Crystal	Space group	System	Method	Remark	Electron effective mass [m_e]	measured
triclinic CsH₅P₂O₈	P-1	ε_biax = +1.5% in the (100) plane	r²SCAN	-	0.50	-
tetragonal AgAsF₄	P4/mmm	-	HSE	-	0.51	-
tetragonal potassium sodium vanadium selenide (KNa₂VSe₄)	I-42m	-	HSE	-	1.08	-
monoclinic ordered In₀.₈₇₅Ga₀.₁₂₅As₀.₅P₀.₅	Pm	-	r²SCAN	-	0.04	-
monoclinic C₁₀H₉BrClNO₂	P2₁	under 4 GPa pressure	HSE06+D3	-	2.42	-
triclinic C₁₀H₈N₂S	P-1	under 3 GPa pressure	TM	-	2.40	-
trigonal GeBi₂Sb₂Te₇	P-3m1	-	r²SCAN+rVV10	-	0.17	-
TlGaCl6	C2	-	LDA	-	0.60	-
trigonal Zn₃Cd₃SeTe₅	P3m1	-	r²SCAN+rVV10	-	0.12	-
tetragonal Bi₂CuAuO₂Se₂	P-4m2	-	TASK	-	0.22	-
monoclinic C₁₀H₄N₄S₄	P2₁/c	-	HSE03	-	3.06	-
tetragonal barium scandium tin fluoride (BaScSnF)	P4/nmm	-	GLLB-SC	-	1.17	-
4H-zinc sulphide	-	shear strain of +1.8% between the [0001] and [1-100] directions	vdW-DF2	-	0.14	unstrained ZnS (hexagonal (C6v)): electron mass = 0.28 m_e (single crystal)
Mg2SbAs3	Cmc21	at 2 GPa	GGA-PBEsol	-	0.34	-
tetragonal BeLiNaGeSe₄	I-4	-	LDA	-	0.60	-
triclinic cadmium titanium oxide	P-1	using the CuTiO₃ cell parameters	r²SCAN	doubtful	1.31	-
hexagonal tin carbide	P6₃mc	-	TPSS	-	0.07	-
hexagonal potassium beryllium phosphide (KBeP)	P6₃/mmc	-	LDA	-	0.40	-
rhombohedral thallium gallium fluoride (TlGaF₆)	R-3	-	optB88-vdW	-	0.63	-
rhombohedral Pb₇Se₃Te₄	R-3m	-	r²SCAN	doubtful	0.15	-
BiInSe2Te	R-3m	-	mBEEF	-	0.30	-
tetragonal carbon diselenide	P4₂/mnm	-	HSE06+D3	-	1.23	-
tetragonal ordered Mg₀.₂₅Cd₀.₇₅Te	I-42m	-	HSE	-	0.13	-
Cd4Zn4Se7Te	Pmm2	+1.5% shear strain between [001] and [100]	GGA-PBEsol	-	0.06	-
rhombohedral RaSiCl₆	R-3	-	HSE	-	0.53	-
beta-lead monoxide	Pbcm	ε_biax = +2.4% in the (100) plane	revTPSS	-	0.34	-
Ti2GeSiO8	I-4	-	r²SCAN	doubtful	3.65	-
monoclinic C₂₈H₂₂O₂S₄	P2₁/c	under 0.5 GPa pressure	HSE06+D3(BJ)	doubtful: the cell isn't fully relaxed	2.70	-
orthorhombic sodium tantalum oxide	Pnma	under 3 GPa pressure	GGA-PBEsol	-	1.39	-
orthorhombic aluminium arsenate	C222₁	-	HSE	-	0.53	-
monoclinic C₅H₄N₂O₂	P2₁/m	uniaxially strained by -1% along [010]	rVV10	doubtful	2.96	-
zinc telluride	-	shear strain of +3.6% between the [110] and [001] directions	PBEsol+D3(BJ)	-	0.09	unstrained ZnTe (cubic (Td), F-43m): electron mass = 0.12 m_e (single crystal)